First-principles data

Compound & Space group & Functional & Result \\
\hline
V$_{12}$Ge$_3$Sb & Pmmm & r2SCAN & calculated density 7.22 g/cm³; energy relative to the most stable decomposition products 10 meV atom⁻¹; cohesion energy 4.74 eV per atom; density of states at the Fermi energy 1.20 per eV per atom \\
Sc$_4$As$_3$S & Pm$\bar{3}$m & r2SCAN & net magnetization 0.00 μB per atom \\